crystal	symmetry	system	functional	remark	result
AlGa7As8	F-43m	Rh dopant on a Ga site, an ordered alloy, on the 4a site with 4 As neighbours at a mean 2.46 Å	DD-RSH-CAM	a charge may not be stable	upper limit of the stable charge-state range 2 e
ZnMgO2	Pmc21	In dopant on a Zn site, an ordered alloy	r2SCAN with HSE06 band edges	a further charge may be stable; this method missed its lab check	upper limit of the stable charge-state range 1 e; lowest charge state that is stable 0.00 e
Ge4Se3S	P-1	Co at an interstitial site, an ordered alloy	hybrid DFT (HSE06)	a lower state may be missing; a charge may not be stable; this method missed its lab check	upper limit of the stable charge-state range 2 e
BiSbTe3	P2/m	C dopant on a Sb site, an ordered alloy	r2SCAN+rVV10 with HSE06 band edges	this method missed its lab check	upper limit of the stable charge-state range 1 e; lowest charge state that is stable -1 e
tetragonal lead titanium oxide	-	Er dopant on a Pb site	r2SCAN with HSE06 band edges	a further charge may be stable; this method missed its lab check	upper limit of the stable charge-state range 1 e; lowest charge state that is stable 0.00 e